First-principles data

compound, symmetry, theory, volume [Å³/atom]
Ag4Hg2Sn2Se3S5, P1, SevenNet-0 (machine-learned potential), 27
Sn4Hf3ZrS12, Pm, DFT-r2SCAN, 25
Mg4Ag3Ga, P4/mmm, DFT-PBEsol, 18
VFe4Pt5, P4/mmm, DFT-r2SCAN, 14
Zr4CuSe4S4, F-43m, DFT-r2SCAN, 23
Co4Pd3Pt3Ni2, P1, DFT-PBEsol, 13
Na3Ca3Sb2Bi, P-62m, DFT-r2SCAN, 29
Zr2Ti2Fe2As3, Amm2, DFT-r2SCAN, 15
TiV3Mo4Pd4, I4mm, r²SCAN-L, 15
CsMo3Te3, P6_3/m, DFT-r2SCAN, 30
Fe2Mn, P-3m1, MEAM (force field), 12
La2Cs2SeSTe2, Pm, r²SCAN+D4, 39